## In (space group Im-3m), (001) surface, 13.3 Å film
PBEsol results
remark: doubtful: it includes the strain energy of another functional's geometry
surface energy σ: 0.6 J/m²
experiment: In (I4/mmm): mean surface energy = 0.63 J/m² (generally measured just below the melting point)